Computed values

Ti6Ag5Au3 (Amm2) / MACE-MPA-0 (machine-learned potential) / K0 126 GPa
Ir6Al2B (Fm-3m), (111) surface, 9.1 Å film / rMS-RPBEl (remark: doubtful: it includes the strain energy of another functional's geometry) / specific surface energy 2.45 J/m^2
SrPd₂Ga₃ (#191), neutral Ga vacancy, 36-atom supercell / BEEF-vdW / density of states within about 0.4 eV of the Fermi energy 0.503 states/eV per atom
Hf₂VCN₂ (#156), Ta dopant on a Hf site (next to 6 N), on 1 of 8 sublattice sites / DFT (PBEsol) (remark: doubtful: the cells may differ in a second way, such as a distortion that only some of them made, so their differences needn't come from the stated change) / density of states within about 0.4 eV of the Fermi energy 0.373 states/eV per atom
(100) WPd₃ surface (#59), 6.8 Å thick film / DFT (PBEsol) / electron work function 5.13 eV
ZrGeSiN₄ (#24), neutral N vacancy (4-fold site), 28-atom supercell / r²SCAN+D3(BJ)-ATM / net μ_spin per cell 1 μB / maximum local spin moment 0.072 μB
Heusler TiPd₂Sn, Pt dopant on a Pd site, on 1 of 16 sublattice sites / DFT (PBEsol) / energy of substitution -0.11 eV
TiPt9Pd2 (P4/mmm), neutral Pt vacancy (site 1 of 4), 24-atom cell, from the pure elements / HSE06 hybrid DFT (remark: doubtful: it includes the strain energy of another functional's geometry) / ΔEf 1.69 eV